First-principles data

Calculations on a regular silicon-silicon bond near the interface of SiO2 with (001) silicon (structural model 2) (1.9 Å into the Si from interface 1, at a site bonded to 2 O + 2 Si) with HSE (remark: one site in one model; one charge is only metastable; this method missed its lab check) yield an E_t − E_v (+2/+1), Si of -0.16 eV, an E_CBM(Si) − ε(+2/+1) of 1.29 eV, a (+2/+1) charge transition level above the VBM of amorphous SiO2 of 3.60 eV, an energy from the +2/+1 transition level up to the amorphous SiO2 CBM of 3.87 eV, an E_t − E_v (+2/0), Si of -0.75 eV and an E_CBM(Si) − ε(+2/0) of 1.88 eV.